Computed values

An Al dopant on a Si site next to a P dopant on a Si site in zircon-type HfSiO₄ (charge 0, Cs symmetry, local vibrational mode: the only one) was studied in PBEsol at r2SCAN's lattice (remark: its lab check passed, but had no case like this; may lie within the host's longitudinal optical band), where its harmonic frequency equals 1119 cm^-1.
Within PBE0-D3(BJ), the gas-phase reaction P(OtBu)3 → P(OH)(OtBu)2 + Me2C=CH2 (remark: not checked against measurements) is found to have an enthalpy of reaction at 298 K of 60.7 kJ mol⁻¹ and a ΔS of reaction at T = 298 K and p = 1 bar of 196 J/(mol K).
The reaction C5H7O2* + H2 → Hacac + H* at a full inhibitor layer of acetylacetone (enol) (bound by Hacac → C5H7O2* + ½ H2; 3.3 per nm²) on clean Mo(110) surface (1.54 nm² slab cell, gas phase at 10 Pa) was studied in transition-state theory on optB88-vdW//r2SCAN+rVV10 (remark: r2SCAN+rVV10 missed its lab check on layers' densities and losses), where its Arrhenius parameter Ea for the rate constant from the adsorbed state at 250 °C equals 0.82 eV, its log10 of the forward rate constant from the adsorbed state (s⁻¹) at 250 °C equals 1.3, its log10 of the backward rate constant (s⁻¹) at 250 °C equals 11.3 and its lg of the reactive collision probability at the surface at 250 °C equals -10.6.
Within RPBE//r2SCAN+rVV10, the reaction Ga* + F* + Al(CH3)3(g) → Ga(CH3)* + AlF(CH3)2(g) at the added Ga atom (originally bonded to 6 F) on (011̄2) surface of GaF₃ with one extra GaF₃ unit (lateral cell area of 2.01 nm²) (remark: not checked against measurements) is found to have a ΔE of ligand uptake of -1.69 eV.
N on Al's site in wurtzite AlN (P63mc) (net spin 0 μB at charge 0 and 1 μB at charge -1, in a metastable form at charge -1) was studied in DFT (r2SCAN) (remark: a lower electronic state was found; such values missed their lab check), where its spectral width of the emission at T = 0 K (h⁺ capture, initial q = -1) equals 0.42 eV.
Within scalar-relativistic CCSD(T), the He + Cs system (two neutral atoms in free space) (lowest electronic state found, relative to the separated-atom limit) (remark: not checked against measurements; less sure, as one determinant describes the pair poorly) is found to have an interatomic potential energy U(r) at r = 0.1 Å of 7346.0 eV.
Ag in place of one Mo atom 1.5 Å below the Si-terminated Mo3Si(110) surface (Ag relaxes off the site) was studied in RPBE on rescaled rev-vdW-DF2 geometries (remark: the same calculation in rev-vdW-DF2 missed its lab check on pure metals), where its E_f(Ag_Mo) with respect to solid Ag and Mo equals 1.51 eV and its E_seg (vs. equivalent site 4.1 Å deep, negative when this site is preferred) equals -1.30 eV.
Within PBE0-D3(BJ), gaseous Al(N(CH3)2)I2 is found to have an Al-N bond length (central atom to ligand) of 1.758 Å, an Al-I bond length (central atom to ligand) of 2.464 Å, an intrinsic atomic orbital (IAO) charge on the central Al of 0.72 e and a q_Bader of the central Al of 2.26 e.
P42/nmc tetragonal HfO₂ containing 6.25% aluminum and 6.25% phosphorus on the metal sites (zero pressure, one Hf₂₈Al₂P₂O₆₄ SQS) was studied in DFT-PBEsol (remark: the same calculation in r2SCAN+rVV10 missed its lab check; the tetragonal cell is distorted, and is tetragonal only on average), where its ⟨ε^S⟩, static relative permittivity equals 28.8, its lowest principal static dielectric constant at constant strain equals 20.1, its intermediate principal value of the clamped static dielectric tensor equals 30.2 and its maximum principal value of the clamped static dielectric tensor (constant strain) equals 36.1.
Within DFT-PBEsol, CaCu5-type SrCu₅ (r2SCAN-relaxed structure) is found to have an average Fermi velocity of 7.05 ×10⁵ m/s.
Within DD-PBE0 on HSE06 geometries, Mg on Si's site next to a vacancy of C in 4H-SiC (P63mc) (4H polytype, charge -1, spin 1/2, on the hexagonal site of C and the quasi-cubic site of Si, about Cs symmetry, nucleus: Si with 4 C at 1.88 to 1.89 Å, 6.26 Å from the atom with the most spin, mean of 2 alike) is found to have a site spin magnetisation (Voronoi-cell integration) of 0.010 electrons.
Within PBE0-D3(BJ)/SMD//B3LYP-D4 with no outer waters and a literature proton hydration energy, the reaction [Au(H₂O)₄]³⁺ ⇌ [Au(OH)(H₂O)₃]²⁺ + H⁺ in aqueous solution (remark: the same calculation in ωB97M-V/SMD missed its lab check; the method's mean absolute error on like measurements is 4.1 log units) is found to have a negative base-10 logarithm of the acid dissociation constant at 25 °C of -17.9.
Within CCSD(T)//ωB97X-D3(BJ), gaseous LuO (name: lutetium monoxide) (remark: not checked against measurements) is found to have a vertical ionization energy of 6.70 eV, an adiabatic IP of 6.72 eV, a vertical electron affinity of 1.54 eV, an EA (adiabatic) of 1.63 eV and an anion VDE of 1.62 eV.
tetragonal (P42/nmc) Hf0.5Zr0.5O2 with Ti on 6.25% of the cation sites (clamped to the polar phase's (001) plane at -1% biaxial strain, in its own lowest orientation, one quasi-random Hf15Zr15Ti2O64 cell) was studied in DFT (r2SCAN) (remark: the same calculation in r2SCAN+rVV10 missed its lab check; the tetragonal cell is distorted, and is tetragonal only on average; functionals disagree widely), where its ⟨ε^S⟩, static relative permittivity equals 31.7, its static permittivity normal to the film at fixed strain, with its fourfold axis in the film's plane equals 39.1, its lowest principal static dielectric constant at constant strain equals 19.6, its intermediate principal value of the clamped static dielectric tensor equals 36.4 and its maximum principal value of the clamped static dielectric tensor (constant strain) equals 39.2.
Within RPBE-D3//r2SCAN+rVV10, NMe3 adsorbed on hydroxylated monoclinic ZrO2(-111), with 4.5 bridging OH per nm² (molecular adsorption, coverage 0.75 nm⁻²) (remark: not checked against measurements) is found to have an electronic adsorption energy ΔE_ads, exothermic negative of -1.02 eV.
Within HSE06-D3(BJ)//r2SCAN+rVV10, the reaction GeH2(g) + H* → GeH3* (insertion in a surface bond) at a surface Ge atom on H-passivated Ge(111) (1.25 nm² slab cell) (remark: not checked against measurements) is found to have an adsorption energy before reaction, E(adsorbed) − E(separated) of -0.91 eV and a reaction energy relative to the separated reactants of -2.45 eV.
Cl atom transfer from adsorbed SiClOH to the Si-terminated (112) surface of tetragonal WSi₂, leaving SiOH* was studied in harmonic transition-state theory on optB88-vdW//rev-vdW-DF2 (remark: the same calculation in rev-vdW-DF2 missed its lab check on barriers), where its log10 of the forward rate constant in s⁻¹ at 200 °C equals 8.9, its log10 of the forward rate constant in s⁻¹ at 300 °C equals 9.6 and its log10 of the forward rate constant in s⁻¹ at 400 °C equals 10.1.
Within r2SCAN+rVV10, the reaction Ru(EtCp)2 → Ru(EtCp)* + EtCp* (Ru(EtCp)2 = bis(ethylcyclopentadienyl)ruthenium) at a full inhibitor layer of acetic acid (bound by AcOH → C2H3O2* + ½ H2; 7.4 per nm²) on bare W(110) (1.48 nm² cell) (remark: not checked against measurements; a surface atom is drawn up, over an unknown barrier; from a constrained structure, not a true saddle; its electronic state is in doubt; the inhibitors move aside, over an unknown barrier) is found to have an apparent barrier (transition state vs. separated reactants) of 10.06 eV, a reaction barrier from the adsorbed state of 10.66 eV and a transition-state energy difference between the inhibited and uninhibited surfaces (inhibited − uninhibited, each at its best site) of 13.47 eV.
A Te dopant on an O site in monoclinic HfO₂ (lowest-energy configuration for each charge state) was studied in hybrid DFT (HSE06) (remark: not checked against measurements), where its relaxation volume of the defect with charge 0 equals 13.4 Å^3, its biaxial strain coefficient of the formation energy, (001) plane, tensile strain positive, charge state q = 0 equals -483 meV/% and its strain derivative of the defect formation energy under uniaxial tension along [100], charge state 0 equals -84 meV/%.
the surface reaction SiBr₃CH₃(ad) → SiBr₃(ad) + CH₃(ad) on Si-terminated MoSi₂(101̄1) (hexagonal phase) was studied in harmonic transition-state theory on r2SCAN+rVV10//rev-vdW-DF2 (remark: the same calculation in rev-vdW-DF2 missed its lab check on barriers), where its log10 of the forward rate constant in s⁻¹ at 200 °C equals -7.3, its log10 of the forward rate constant in s⁻¹ at 300 °C equals -3.8, its log10 of the forward rate constant in s⁻¹ at 400 °C equals -1.3 and its log10 of the reactive sticking coefficient at 300 °C equals -16.2.
A C atom (in C3H7Cl2Si; bonded to 2 H and 2 C) of reacted Si(nPr)Cl3 (split into C3H7Cl2Si (on O) and Cl (with no bond to the surface)) on amorphous Al₂O₃ bearing 7.2 OH groups per square nanometer (adsorbed at a surface density of 0.90 × 10¹⁴ per cm²) was studied in HSE06 ΔSCF on r2SCAN+rVV10 geometries (remark: its lab check passed, but had no case like this; one small patch, and a learned potential made the glass; the surface is metastable, as it has a lower form; other products may be lower), where its binding energy Eb of the carbon 1s level with respect to the vacuum level of the surface without adsorbates (calibrated to one measured line) equals 290.09 eV.
An O atom (bonded to 1 In, 1 Ga and 2 Zn at 1.98 to 2.22 Å) in amorphous InGaZnO4 (cooled at 3 K/ps) (defect-free, quenched sample 7) was studied in DFT (r2SCAN) (remark: such values missed their lab check; a learned potential made the glass), where its ¹⁷O quadrupole coupling constant (C_Q) equals 2.35 MHz and its EFG asymmetry parameter η equals 0.10.
Within optB88-vdW//rev-vdW-DF2, the reaction CH3OH* → CH2OH* + H* on Ru(10-15) precovered with 1.8 PhEt per nm² (1.69 nm² cell, PhEt: ethylbenzene) (remark: the same calculation in rev-vdW-DF2 missed its lab check on clean surfaces' barriers; any barrier to entering the layer is left out) is found to have an ETS relative to the gas-phase reactant of -0.11 eV.
One impact of a neutral 14 eV Ar atom on graphite(0001) surface (60° off-normal incidence, aimed along a line 1.42 Å from one top-layer C atom and 1.17 Å from another, substrate temperature 0 K, depths relative to the highest substrate atom, negative above it) was studied in r2SCAN molecular dynamics (remark: one trajectory, not a mean), where its total kinetic energy of the slab atoms after 1.3 fs equals 0.00 eV, its total kinetic energy of the slab atoms after 9.2 fs equals 0.00 eV, its total kinetic energy of the slab atoms after 17.1 fs equals 0.01 eV, its total kinetic energy of the slab atoms after 25.1 fs equals 0.05 eV, its total kinetic energy of the slab atoms after 33.3 fs equals 0.17 eV and its total kinetic energy of the slab atoms after 42 fs equals 0.52 eV.